First-principles data

Formula  System  Method  Remark  Kinetic isotope effect on the reverse rate constant, k_H/k_D, at 125 °C  Kinetic isotope effect on the reverse rate constant, k_H/k_D, at 400 °C
near-interfacial oxygen vacancy in the HfSiO4/Si(001) system  7.1 Å into the amorphous HfSiO4 from interface 1, the upper (001) face of Si against HfSiO4, total charge +1, reaction: H in the O vacancy → the vacancy + H on a nearby anion  r2SCAN + harmonic transition-state theory  one path at one site in one model; the products have a lower arrangement; only H's modes are counted; no tunnelling; not checked against measurements  5.0  2.8
Si dangling bond back-bonded to three C atoms near the SiO2/4H-SiC(11-20) interface  0.8 Å into the 4H-SiC from interface 1, total charge 0, reaction: Si-H + H2O → Si-OH + H2  r2SCAN + harmonic transition-state theory  one path at one site in one model; more than one step, with one saddle converged; the products have a lower arrangement; only H's modes are counted; no tunnelling; not checked against measurements  2.7  2.1
SiO2 on (001) silicon (model 3)  Si dangling bond (backed by three Si, a model of the Pb1 centre) near the interface, 1.0 Å into the Si from interface 1, total charge -1, reaction: Si-H → bare Si + H in a nearby bond  r2SCAN + harmonic transition-state theory  one path at one site in one model; the bonds that change differ from those named; only H's modes are counted; no tunnelling; the same calculation in HSE06 missed its lab check  2.4  1.7
a Ga dangling bond (backed by three As) near the interface of Al2O3 on In0.5Ga0.5As(110)  0.8 Å into the In0.5Ga0.5As from interface 2, the lower (110) face of In0.5Ga0.5As against Al2O3, total charge 0, reaction: Ga-H → bare Ga + H in a nearby bond  r2SCAN + harmonic transition-state theory  one path at one site in one model; the bonds that change differ from those named; the products have a lower arrangement; only H's modes are counted; no tunnelling; not checked against measurements  2.0  1.6
Ge•(Si₂Ge) dangling bond near the relaxed Si0.75Ge0.25(001)/SiO2 boundary  1.4 Å into the Si0.75Ge0.25 from interface 1, total charge 0, reaction: Ge• + H2O → Ge-OH + H  r2SCAN + harmonic transition-state theory  one path at one site in one model; the released atom ends up bonded, not free; more than one step, with one saddle converged; the products have a lower arrangement; only H's modes are counted; no tunnelling; not checked against measurements  2.4  1.8